Computed values

r2SCAN predicts that RhLiTe2 [P-3m1] has a density of states within about 0.2 eV of the Fermi level of 0.205 states/eV per atom and a mean Fermi velocity of 3.065 10⁵ m/s. PBEsol gives Al2AsSb [I-42d] a volume of 25.9 Å³/atom. PBEsol+D3 gives K4H2ClBr [P2/m] (ε_biax = -1.5% in the (001) plane) a volume of 26.8 Å³/atom. r²SCAN+rVV10 predicts that InAl2Co3Ir3Sc3 [Imm2] has a volume of 14.5 Å³/atom. GLLB-SC predicts that Ag2CdGeS4 [I-42m] (-1% uniaxial strain along [100]) has a calculated smallest direct gap of 1.590 eV. In the lab, unstrained Ag2CdGeS4 (orthorhombic, Pna2_1, Pna21) shows a band gap of 2.32 eV. PBEsol predicts that AuScSr2O6 [Fm-3m] (remark: without LO-TO splitting) has a highest zone-center phonon of 789 cm-1. r2SCAN predicts that SiGe9 [Cm] (remark: without LO-TO splitting) has a highest zone-center phonon of 391 cm-1. PET-OMat-S (machine-learned potential) predicts that NbV4C4 [I4/m] has a lowest optical phonon at the zone centre (negative if imaginary) of 169.1 cm⁻¹. HSE06 gives TiZrGe [P-62m] a density of states within about 0.2 eV of the Fermi level of 0.428 states/eV per atom. optB88-vdW gives SnCaNa2STe3 [Cm] a calculated smallest direct gap of 1.101 eV. HSE06 gives IrSi2 [Fm-3m] a volume of 15.1 Å³/atom. r2SCAN gives Cd4SSe3 [Pmmm] (remark: without LO-TO splitting) a highest zone-center phonon of 210 cm-1.